Computed values

r2SCAN+rVV10 gives the (0001) surface of IrSiTe3 [P-31m] an ionization potential of 5.14 eV.